First-principles data

## Cs2KRhCl6 (Fm-3m)
r2SCAN meta-GGA results
harmonic mean of the directional hole effective masses: 3.972 m₀

## AgHg2BSe2S2 (Pmn21)
DFT (PBEsol) results
harmonic mean of the directional hole effective masses: 0.136 m₀
Hill shear modulus: 20.98 GPa
Hill-averaged Young's modulus: 56.87 GPa
maximum phonon frequency at Γ (simulation cell): 657.6 cm⁻¹
mixing enthalpy with respect to Pmn21 AgHg2BS4 and Pmn21 AgHg2BSe4: -7.466 meV atom⁻¹
Poisson's ratio from the Hill-averaged bulk and shear moduli: 0.355

## Sc3In3YN7 (R3m)
DFT (PBEsol) results
harmonic mean of the directional hole effective masses: 0.434 m₀
Hill shear modulus: 107.1 GPa
Hill-averaged Young's modulus: 270.7 GPa
elastic constant C11: 370.1 GPa
elastic constant C12: 113.9 GPa

## SrThF6 (Fm-3m)
HSE06 hybrid DFT results
remark: doubtful
harmonic mean of the directional hole effective masses: 1.790 m₀

## Ge3Si4C7 (R3m)
r2SCAN+rVV10+SOC results
harmonic mean of the directional hole effective masses: 0.556 m₀

## LuCuOTe (P4/nmm)
r2SCAN+D3(BJ)-ATM results
remark: doubtful
harmonic mean of the directional hole effective masses: 0.457 m₀

## InGa5P6 (P31m)
DFT (PBEsol) results
harmonic mean of the directional hole effective masses: 0.242 m₀
Hill shear modulus: 47.79 GPa
Hill-averaged Young's modulus: 119.9 GPa
elastic constant C11: 150.6 GPa
elastic constant C12: 53.13 GPa

## Ag2TiCl6 (R-3)
vdW-DF3-opt1 results
harmonic mean of the directional hole effective masses: 1.671 m₀

## BaCaOsO6 (P3)
r2SCAN meta-GGA results
remark: doubtful
harmonic mean of the directional hole effective masses: 2.432 m₀

## Pb4SeS2Te (Pmmm)
r2SCAN meta-GGA results
remark: doubtful
harmonic mean of the directional hole effective masses: 0.117 m₀

## Cs3Tl2InO6 (C2/m)
DFT-LDA results
remark: doubtful
harmonic mean of the directional hole effective masses: 1.675 m₀

## Be2CdZn2Te5 (R3m)
optB88-vdW results
harmonic mean of the directional hole effective masses: 0.328 m₀

## GaTaO4 (C2/m)
DFT-LDA results
harmonic mean of the directional hole effective masses: 2.808 m₀

## Mg2HgZn3Se6 (P3m1)
DFT (PBEsol) results
harmonic mean of the directional hole effective masses: 0.238 m₀
Hill shear modulus: 19.49 GPa
Hill-averaged Young's modulus: 52.33 GPa
elastic constant C11: 81.75 GPa
elastic constant C12: 43.31 GPa

## Pb2CdSnSe4 (R3m)
BLYP results
harmonic mean of the directional hole effective masses: 0.567 m₀

## Fr2KScI6 (Fm-3m)
DFT (PBEsol) results
remark: doubtful
harmonic mean of the directional hole effective masses: 1.120 m₀

## CsRbAu2F8 (Imm2)
WC results
harmonic mean of the directional hole effective masses: 2.328 m₀
maximum phonon frequency at Γ (simulation cell): 573.5 cm⁻¹

## CsLi2Sb (Pmmn)
DFT-LDA results
remark: doubtful
harmonic mean of the directional hole effective masses: 0.338 m₀

## Cd2As3P (C2)
r2SCAN meta-GGA results
remark: doubtful
harmonic mean of the directional hole effective masses: 0.219 m₀

## Ag2PbGeS2Se2 (C2)
DFT-LDA results
harmonic mean of the directional hole effective masses: 0.590 m₀

## Cs4Br2IClF4 (Amm2)
r2SCAN meta-GGA results
remark: doubtful
harmonic mean of the directional hole effective masses: 3.025 m₀

## Sr3PBr3 (Pm-3m)
DFT (PBEsol) results
harmonic mean of the directional hole effective masses: 0.370 m₀
Hill shear modulus: 21.17 GPa
Hill-averaged Young's modulus: 52.71 GPa
elastic constant C11: 84.93 GPa
elastic constant C12: 9.15 GPa

## KRbLaYTe2S2 (P2/m)
HSE06 hybrid DFT results
harmonic mean of the directional hole effective masses: 0.419 m₀
Hill shear modulus: 19.96 GPa
Hill-averaged Young's modulus: 49.45 GPa
maximum phonon frequency at Γ (simulation cell): 224.8 cm⁻¹
Poisson's ratio from the Hill-averaged bulk and shear moduli: 0.239
longitudinal wave velocity of the polycrystalline aggregate: 3.767 km/s

## Cd2PtO4 (Pbam)
r2SCAN+rVV10 results
harmonic mean of the directional hole effective masses: 1.222 m₀

## InGaSSe (R3m)
r2SCAN+D4 results
harmonic mean of the directional hole effective masses: 0.372 m₀

## Li2LaYSe4 (P2/m)
MGGAC results
harmonic mean of the directional hole effective masses: 0.901 m₀

## CsYSe2 (R-3m)
r2SCAN meta-GGA results
harmonic mean of the directional hole effective masses: 0.495 m₀

## Tl2ZrCl4IBr (Cm)
rSCAN results
remark: doubtful
harmonic mean of the directional hole effective masses: 1.298 m₀

## BiGaSO6 (P312)
r2SCAN meta-GGA results
harmonic mean of the directional hole effective masses: 0.612 m₀

## Ba3Bi2Se6 (R-3m)
rVV10 results
harmonic mean of the directional hole effective masses: 0.801 m₀
Hill shear modulus: 20.86 GPa
Hill-averaged Young's modulus: 53.26 GPa
elastic constant C11: 70.70 GPa
elastic constant C12: 22.29 GPa

## LaH2I (P-3m1)
DFT-LDA results
harmonic mean of the directional hole effective masses: 1.085 m₀
Hill shear modulus: 19.75 GPa
Hill-averaged Young's modulus: 49.85 GPa
elastic constant C11: 105.2 GPa
elastic constant C12: 31.16 GPa

## RbIrS2 (P-3m1)
r2SCAN meta-GGA results
harmonic mean of the directional hole effective masses: 0.950 m₀